Simulation summary

1. Cl6Rb2Se [Fm-3m, No. 225]: the RPA on formation and cohesion (on PBEsol's orbitals) cohesive energy E_coh from ACFDT-RPA 2.38 eV per atom, ΔEf^RPA -1.26 eV per atom
2. PbAl2O4 [Ama2]: DFT-PBE calculated lowest direct bandgap 3.74 eV
3. AsGd2I2 [P-3m1, No. 164]: r²SCAN+rVV10 calculated energy band gap 0.00 eV
4. MgTiBr4 [R-3m]: r²SCAN+rVV10 maximum local moment m_max 1.52 μ_B, net magnetization 0.00 T
5. Cl7KTaV [P42/mmc, No. 131]: r²SCAN+rVV10 maximum local moment m_max 2.34 μ_B, net magnetization 0.00 T, energy change from FM to the most stable non-FM ordering -40 meV per magnetic atom
6. I2InTl [Amm2, No. 38]: r²SCAN+rVV10 crystal density 6.38 g/cm^3, signed distance to the hull of all other phases (positive above) 0 meV atom⁻¹, cohesive energy (E_coh) 2.60 eV per atom
7. Cl2CsRb [Fm-3m, No. 225]: DD-r²SCANH with spin-orbit coupling offset of the lowest direct gap above the band gap computed with DD-r²SCANH 0.00 eV
8. Li8Fe3N6 [P-4m2]: DFT (r2SCAN) crystal density 3.30 g/cm^3, signed distance to the hull of all other phases (positive above) 126 meV atom⁻¹, cohesive energy (E_coh) 3.67 eV per atom, electronic density of states at the Fermi level N(EF) 0.12 per eV per atom
9. F7InTe [P-1, No. 2]: r²SCAN+rVV10 crystal density 4.49 g/cm^3, signed distance to the hull of all other phases (positive above) 37 meV atom⁻¹, cohesive energy (E_coh) 3.75 eV per atom
10. B4FeLu [Cmmm, No. 65]: DFT (r2SCAN) maximum local moment m_max 1.51 μ_B, net magnetization 0.30 T, Fermi-level spin polarization magnitude 8 %, energy change from FM to the most stable non-FM ordering 1 meV per magnetic atom
11. Al13U4 [Im-3m, No. 229]: DFT-PBE maximum local moment m_max 2.15 μ_B, net magnetization 0.00 T, Fermi-level spin polarization magnitude 0.0 %, energy change from FM to the most stable non-FM ordering -114.2 meV per magnetic atom
12. H3IMn2O3 [P21/m, No. 11]: DFT (r2SCAN) cell volume per atom 14.5 Å³/atom